Computed values

Y6GeAs3S2 (C2/m); r2SCAN meta-GGA; ⟨V_Bader⟩(Y) 15.6 Å³; ⟨V_Bader⟩(Ge) 33.9 Å³; ⟨V_Bader⟩(As) 32.9 Å³; ⟨V_Bader⟩(S) 29.2 Å³
Y2S3 (C2/c); r2SCAN with spin–orbit coupling; valence-band spin splitting 0.00 meV; k-linear spin-splitting coefficient of the valence band 0.00 eV Å; energy separation of the spin-split conduction bands 0.00 meV; SOC-induced spin-splitting parameter α (conduction band) 0.00 eV Å